Calculated properties

[DFT (r2SCAN)] amorphous In20Ge14Se50S16 (remark: a learned potential made the glass): static relative permittivity = 12.6
[r²SCAN+rVV10] a-PSe (atomic ratio P:Se = 9:91) (remark: a learned potential made the glass): mass per unit volume = 4.100 g/cm³, Young's modulus = 13.3 GPa, average coordination number Z = 2.10, average nearest-neighbor bond length = 2.339 Å, E_form = 0.0777 eV per atom
[DFT (r2SCAN)] amorphous Hf60Si40 oxynitride with 50% N (remark: a learned potential made the glass): static relative permittivity = 16.0
[r²SCAN+rVV10] amorphous P5Te49Se46 (remark: a learned potential made the glass): mass per unit volume = 5.055 g/cm³, Young's modulus = 16.5 GPa, average coordination number Z = 2.18, average nearest-neighbor bond length = 2.589 Å, E_form = 0.0906 eV per atom
[r²SCAN+D3] a-AsTeSe (atomic ratio As:Te:Se = 40:12:48) (remark: a learned potential made the glass): E_form = 0.00695 eV per atom
[r²SCAN+rVV10] a-Ti₂₁.₈La₁₀.₅Ge₂.₈O₆₄.₉ (remark: a learned potential made the glass): mass per unit volume = 4.818 g/cm³, Young's modulus = 101 GPa, average cation CN = 6.12, average nearest-neighbor bond length = 2.151 Å, E_form = -3.37 eV per atom
[r²SCAN with HSE06's shift] a-AgSiS (atomic ratio Ag:Si:S = 18:25:57) (remark: a learned potential made the glass; this method failed a lab check: Tauc gap, between like materials): calculated Tauc-plot optical bandgap = 2.90 eV
[r²SCAN+rVV10] a-La₁₉.₂Hf₁₃.₅Pb₅.₈O₆₁.₅ (remark: a learned potential made the glass): mass per unit volume = 7.409 g/cm³, Young's modulus = 78.3 GPa, average cation CN = 5.97, average nearest-neighbor bond length = 2.329 Å, E_form = -3.42 eV per atom
[r²SCAN+rVV10] a-Si₂₄.₃La₇.₄Al₃.₅O₆₄.₉ (remark: a learned potential made the glass): mass per unit volume = 3.390 g/cm³, Young's modulus = 72.4 GPa, average cation CN = 4.60, average nearest-neighbor bond length = 1.916 Å, E_form = -3.18 eV per atom
[r²SCAN+rVV10] a-Al–Si–O–N (18.7 at.% Al, 18.7 at.% Si, 57 at.% O and 5.6 at.% N) (remark: a learned potential made the glass): mass per unit volume = 2.770 g/cm³, Young's modulus = 116 GPa, average cation CN = 4.23, average nearest-neighbor bond length = 1.734 Å, E_form = -2.85 eV per atom
[r²SCAN+rVV10] a-Zn₂₇W₇.₉Ge₄.₈O₆₀.₃ (remark: a learned potential made the glass): mass per unit volume = 5.873 g/cm³, Young's modulus = 72.5 GPa, average cation CN = 4.55, average nearest-neighbor bond length = 1.938 Å, E_form = -1.83 eV per atom
[r²SCAN+rVV10] a-Zr₂₀.₃Pb₁₉.₅O₆₀.₂ (remark: a learned potential made the glass): mass per unit volume = 6.689 g/cm³, Young's modulus = 55.4 GPa, average cation CN = 5.22, average nearest-neighbor bond length = 2.221 Å, E_form = -2.66 eV per atom